Calculated properties

With PET-OMAD-S (machine-learned potential), we obtain for TlPt2Hf2Sb in I-42d a bulk modulus of 145 GPa.
With DFT-r2SCAN, we obtain for AuCs5O2S in P4/mmm a theoretical band gap of 1.47 eV.
With Hartree-Fock, we obtain for Zn7HgS7Se in P3m1 a volume of 22.9 Å³/atom.
With DFT-r2SCAN, we obtain for MgCN2 in R-3m (+3% strain applied along the [0001] axis) (remark: doubtful) a lattice thermal conductivity along the c axis at 300 K of 31.59 W/(m K).
Calculations on half-Heusler TiCoAs in F-43m (at 4 GPa) with PET-OMat-S+D3(BJ) (machine-learned potential) yield a volume of 13.8 Å³/atom.
Calculations on ordered Sc0.625Ga0.375N in P4mm with PET-MAD-S 1.6 (machine-learned potential) yield a volume of 10.7 Å³/atom.
With DFT-PBEsol, we obtain for MnSe in I-4m2 a net moment of 0.00 μB/atom.
Calculations on AlZnAgSc in F-43m (+2% biaxial strain parallel to (001)) with DFT-HSE06 yield a mean Fermi velocity of 8.653 10⁵ m/s, an energy relative to the unstrained cell of 2.841 meV/atom and a mean in-plane stress, positive in tension of 1.402 GPa.
With PET-OMat-S (machine-learned potential), we obtain for TaHf3C4 in Pmmm a shear modulus (Hill average) of 182.3 GPa, a Young's modulus (Hill average) of 439.9 GPa, a Poisson's ratio (Hill average) of 0.206, a longitudinal speed of sound in a polycrystal of 6.144 km/s, a transverse speed of sound in a polycrystal of 3.737 km/s and an elastic Debye temperature of 534.6 K.
With DFT-r2SCAN, we obtain for CdAs2 in I4_122 (-4.5% (110) biaxial strain, out-of-plane dimension fixed) a lowest optical phonon at the zone centre (negative if imaginary) of 44.73 cm⁻¹.
Calculations on AgGeNO in Pmc21 with DD-RSH-CAM yield a theoretical band gap of 2.77 eV.
With rVV10, we obtain for Ru2ZrHfSb2 in P-4m2 (+2.4% strain applied along the [110] axis) a density of states within about 0.2 eV of the Fermi level of 1.375 states/eV per atom, an energy relative to the unstrained cell of 4.745 meV/atom and a uniaxial stress, positive in tension of 2.892 GPa.